[r²SCAN] cubic Cd₃GaC [Pm3̄m]: ν (Hill average) = 0.406, polycrystalline P-wave velocity = 3.460 km/s, aggregate shear-wave velocity VS = 1.377 km/s, θD^el = 172.1 K
[rev-vdW-DF2] tetragonal W₃MoO₁₂ [I4mm], +1.6% strain along [001], no Poisson relaxation (remark: doubtful): reciprocal of the direction-averaged inverse hole effective mass = 1.596 m₀
[GGA-PBE] InCu3O2 [Pmma]: a = 7.059 Å, length of lattice vector b = 5.890 Å, c = 4.687 Å, crystal density = 5.751 g/cm³, average nearest-neighbor distance ⟨dNN⟩ = 1.959 Å
[HSE06] orthorhombic Mo₂SSe₃ [Imm2], +2% isotropic strain within the (010) plane: theoretical band gap Eg = 0.84 eV
[GGA-PBEsol] orthorhombic Fe₂CoPd [Pmmm], -0.5% isotropic strain within the (010) plane: d_max from Co to its first coordination shell = 2.920 Å, perpendicular strain ε⊥ along the (010) normal = 0.826 %
[GGA-PBEsol] orthorhombic Ge₃Si₃N₈ [Imm2]: theoretical band gap Eg = 2.09 eV
[LDA] tetragonal CaMgNH [I4₁md], -1.5% isotropic strain within the (100) plane: strain energy = 3.195 meV/atom, average of the two in-plane principal stresses (tension taken as positive) = -2.814 GPa
[GGA-PBE] orthorhombic GeTeO₄ [Cmmm], at 15 GPa: mean atomic volume = 11.6 Å3/atom